We ran ωB97M-V/SMD//B3LYP-D4 with no outer waters on [Ca(C6H4O2)(OH)(H2O)5]- (solvent: water) (distorted dodecahedral, singlet, ligand bound by 2 phenolic O; ligand, in any protonation state: catecholate) and found that its IAO charge on Ca is 1.77 e, its intrinsic atomic orbital charge on the catecholate ligand is -1.70 e, its mean IAO charge of the aqua ligands is -0.07 e, its intrinsic atomic orbital (IAO) charge of the hydroxo ligand is -0.72 e and its IAO partial charge of the most positively charged hydrogen atom is 0.417 e.